Simulation summary

With HSE06, we obtain for monoclinic MgCd4Se2Te3(010) surface (space group Cm) (thickness t = 4.5 Å) a surface formation energy of 0.22 J m⁻².
With BEEF-vdW, we obtain for Ru2CuAl3 (space group Cmmm) an E_f of -0.61 eV per atom.
With r2SCAN, we obtain for a neutral Zn-on-Zr antisite in ZrZn3 (space group Pm-3m) (32-atom cell) a near-Fermi-level density of states (DOS, window half-width ≈ 0.4 eV) of 0.578 states/eV per atom.
Calculations on a Cl atom occupying a S lattice site (next to 3 In and 1 Mg) in rhombohedral MgMnIn4S8 (space group R3m) (1 of 16 replaced) with HSE06 (remark: not the ground state; doubtful: the moment doesn't fit the electron count, so bands are partly filled on this k-mesh) yield a calculated max. energy gap near E_F of 0.921 eV, a calculated E_gap (HOMO-LUMO) of 0.000 eV, a total spin moment m_s of the cell of 10 μB and a highest spin magnetic moment among all atomic sites of 4.568 μB.
With HSE06, we obtain for tetragonal SrZnCl4(001) surface (space group I41/a) (thickness t = 10.7 Å) an IP of 8.57 eV.
Calculations on a neutral Au-site vacancy in tetragonal V3Au2 (space group I4/mmm) (cell size N_atoms = 25) with PBEsol yield a near-Fermi-level density of states (DOS, window half-width ≈ 0.4 eV) of 0.841 states/eV per atom.
With r2SCAN, we obtain for an Al atom occupying an Au lattice site in tetragonal TiAu2 (space group I4/mmm) (1 of 18 replaced) a unit cell dimension a of 3.435 angstrom, a cell length c of 8.587 angstrom, an average nearest-neighbor distance at the 10-coordinate dopant site of 2.820 angstrom and a ΔV/V (per-atom volumes) of 0.074 %.
Calculations on tetragonal Ta2Ir2AlSb (space group I-42d) with HSE06 (remark: doubtful: it includes the strain energy of another functional's geometry) yield an E_f of -0.81 eV per atom.
Calculations on orthorhombic Hg2SeTe (space group Fdd2) with r2SCAN yield a volume of 32.5 A^3/atom.
With PBEsol, we obtain for ScPt4Au (space group F-43m) a K_0 of 212 GPa.
With r2SCAN+D3(BJ)-ATM, we obtain for F substituting for S in tolovkite (IrSbS) (space group P213) (1 in 8) (remark: doubtful: the moment doesn't fit the electron count, so bands are partly filled on this k-mesh) a total spin moment m_s of the cell of 0.557 μB and a highest spin magnetic moment among all atomic sites of 0.109 μB.
With HSE06, we obtain for tetragonal IrRhCo2 (space group I-4m2) (remark: doubtful: it includes the strain energy of another functional's geometry) an E_f of -0.06 eV per atom.
With PBEsol, we obtain for monoclinic Tl2PdHgCl6(010) surface (space group C2/m) (thickness t = 10.2 Å) an IP of 6.29 eV.
With r2SCAN, we obtain for orthorhombic Pd3Te2(100) surface (space group Cmcm) (thickness t = 5.8 Å) a near-Fermi-level density of states (DOS, window half-width ≈ 0.2 eV) of 0.450 states/eV per atom.
With r2SCAN, we obtain for a neutral Ti-site vacancy in monoclinic PbAl2TiO6 (space group C2/c) (40-site supercell, all Δμ = 0 relative to the elemental phases) a formation energy E_f of 12.39 eV.
With optB88-vdW, we obtain for a Ta atom occupying a Sc lattice site (next to 3 Al, 4 Cu, 1 Ir and 6 Sc) in rhombohedral Sc4IrCu2Al (space group R-3m) (1 of 16 replaced) a near-Fermi-level density of states (DOS, window half-width ≈ 0.4 eV) of 0.633 states/eV per atom.